DFT results

According to r2SCAN meta-GGA, Mo diffusion along the Σ7 (21-30)[0001] symmetric tilt grain boundary in hcp Ru (remark: this method missed its lab check; may depend on the cell's width) has an activation energy including any defect formation (along [0001]) of 2.55 eV, an activation energy in the easiest direction minus the bulk's of -2.71 eV and an activation energy in the easiest direction minus the bulk's, plus the segregation energy of -3.12 eV.